DFT results

As substituting for Si in Zr3SiC (Cmcm) (16.7% As) was studied in PBEsol, where its density of states within about 0.4 eV of the Fermi energy equals 0.607 states/eV per atom.
Within HISS, neutral interstitial hydrogen in cubic Nb3Pd (Pm-3n) (32-atom cell) is found to have a density of states within about 0.4 eV of the Fermi energy of 0.774 states/eV per atom.
Li substituting for Au (12-fold site) in MgAu5Bi (P4/mmm) (1 in 20) was studied in HISS, where its density of states within about 0.4 eV of the Fermi energy equals 0.289 states/eV per atom.
A neutral nickel vacancy defect in hexagonal GaLaNi (P63/mmc) (24-atom cell) was studied in HSE06, where its density of states within about 0.4 eV of the Fermi energy equals 0.831 states/eV per atom.